Simulation summary

the gas-phase dissociative ionization e⁻ + Y(NEtMe)2(OH) → Y(NEtMe)(OH)⁺ (rearranged) + NEtMe + 2 e⁻ by PBE0-D3(BJ)//ωB97X-D3(BJ) (remark: not checked against measurements) => 0 K thermochemical threshold energy 8.50 eV
c-diindium trioxide, vacancy–N defect pair (VIn–NO), charge 0, spin 1, on the In site with 6 O at a mean 2.19 Å, about C1 symmetry, nucleus: O with 4 In at 2.17 to 2.22 Å, 2.91 Å from the atom with the most spin by r2SCAN on HSE06 geometries (remark: the sign means little, as η is near 1) => ¹⁷O quadrupole coupling constant -0.94 MHz
wurtzite aluminium nitride in P63mc, No. 186, Ge–Be defect pair (GeAl–BeAl), charge +1, spin 1/2, about C1 symmetry, nucleus: Ge with 4 N at 1.87 to 1.88 Å, part of the defect, 3.75 Å from the atom with the most spin by PBEsol on HSE06 geometries (remark: the sign means little, as η is near 1) => germanium-73 quadrupole coupling constant (QCC) -9.41 MHz
cubic gold in Fm-3m, No. 225, Zr_Au at the 1/2⟨110⟩ edge dislocation, 1/2⟨110⟩(111) slip system, dislocation line along ⟨112⟩, one defect every 10.0 Å along the dislocation by r2SCAN on PBEsol geometries (remark: this method missed its lab check in other metals) => segregation energy to the dislocation, sign chosen so that positive means attraction 0.09 eV